Calculated properties

Crystal & Space group & System & Functional & Remark & Result \\
\hline
atomic Ni adsorbed on the Si-terminated (011) facet of NiSi (structure type MnP) & - & ideal bulk truncation, energetically most favorable termination & r²SCAN + transition-state theory with r²SCAN vibrations & this method missed its lab check on pure metals' adatoms; uses lower magnetic states in which it wasn't relaxed & log₁₀(D$_{⊥}$ / cm² s⁻¹) of the defect at 300 °C, perpendicular to [100] -8.0; log10 of the surface mass-transport diffusivity δD (cm³/s) at 100 °C across [100], stoichiometric crystal -34.5; log10 of the surface mass-transport diffusivity δD (cm³/s) at 300 °C across [100], stoichiometric crystal -26.0; log10 of the surface mass-transport diffusivity δD (cm³/s) at 400 °C across [100], stoichiometric crystal -23.7 \\
copper dialuminide & No. 140 & $\mathrm{Al_{i}}$ & PBEsol + transition-state theory with r²SCAN vibrations & the same calculation in r2SCAN missed its lab check on diffusion in compounds; its lowest form is Al on Cu's site plus Cu interstitial & log10 D$_{defect}$ (cm²/s) at 300 °C, in-plane (⊥ c) -9.7 \\
single Sc adatom on L12-Al$_{3}$Sc(111) with mixed Al/Sc termination & - & ideal bulk termination & PBEsol + transition-state theory with r²SCAN vibrations & the same calculation in r2SCAN missed its lab check on pure metals' adatoms & log10 D$_{defect}$ (cm²/s) at 300 °C -5.1; log₁₀ δD (surface mass transport, cm³/s, 100 °C, stoichiometric) -37.5; log₁₀ δD (surface mass transport, cm³/s, 300 °C, stoichiometric) -27.6; log₁₀ δD (surface mass transport, cm³/s, 400 °C, stoichiometric) -24.9 \\
hafnium disilicide & No. 63 & $\mathrm{Hf_{i}}$ & r²SCAN + transition-state theory with r²SCAN vibrations & this method missed its lab check on diffusion in compounds; its lowest form is Hf on Si's site plus Si interstitial; a lower path may exist & log10 of the defect diffusion coefficient along the b axis in cm²/s at 300 °C -36.9 \\
zirconium disilicide & No. 63 & Zr_Si-V_Si pair & PBEsol + transition-state theory with r²SCAN vibrations & the same calculation in r2SCAN missed its lab check on diffusion in compounds & base-10 logarithm of the c-axis defect diffusivity in cm²/s at 300 °C -19.8 \\
Al vacancy on the Al-terminated (112) surface of I4/mmm Al$_{4}$Ca & - & ideal bulk truncation, energetically most favorable termination & r²SCAN + transition-state theory with r²SCAN vibrations & this method missed its lab check on pure metals' adatoms; a lower path may exist; uses lower magnetic states in which it wasn't relaxed & log₁₀(D$_{⊥}$ / cm² s⁻¹) of the defect at 300 °C, perpendicular to [$\bar{1}$10] -10.6; log10 of the surface mass-transport diffusivity δD (cm³/s) at 100 °C across [$\bar{1}$10], stoichiometric crystal -35.2; log10 of the surface mass-transport diffusivity δD (cm³/s) at 300 °C across [$\bar{1}$10], stoichiometric crystal -25.5; log10 of the surface mass-transport diffusivity δD (cm³/s) at 400 °C across [$\bar{1}$10], stoichiometric crystal -22.8 \\
tantalum trialuminide & No. 139 & paired Al and Ta vacancies, Strukturbericht D0_22 & r²SCAN + transition-state theory with r²SCAN vibrations & this method missed its lab check on diffusion in compounds; a lower path may exist & base-10 logarithm of the c-axis defect diffusivity in cm²/s at 300 °C -32.8 \\
Mo adatom on the bcc Mo(321) surface & - & ideal bulk termination & r²SCAN + transition-state theory with r²SCAN vibrations & this method missed its lab check & log₁₀(D$_{⊥}$ / cm² s⁻¹) of the defect at 300 °C, perpendicular to [$\bar{1}$11] -16.0; log10 of the mass-transport surface diffusion coefficient multiplied by layer thickness (δD, cm³/s) at 100 °C, ⊥ [$\bar{1}$11] -39.5; log10 of the mass-transport surface diffusion coefficient multiplied by layer thickness (δD, cm³/s) at 300 °C, ⊥ [$\bar{1}$11] -28.9; log10 of the mass-transport surface diffusion coefficient multiplied by layer thickness (δD, cm³/s) at 400 °C, ⊥ [$\bar{1}$11] -25.9 \\